Computed values

| Compound | System | Functional | Remark | Segregation energy from its most stable form, which pushes one Co off its site into an interstice, in bulk CoSi2 (negative if bound) [eV] |
|---|---|---|---|---|
| interstitial F at the coincidence interface of Si-terminated CoSi2(111) with N-terminated wurtzite AlN(000-1) | preferred interstitial site, one solute in every 1.10 nm², 9:13 surface cells coincident, 13.9° twist, AlN lattice strained by 0.7% and 0.7% | r²SCAN | not checked against measurements; an idealized interface, with no sites tried inside the AlN | -1.85 |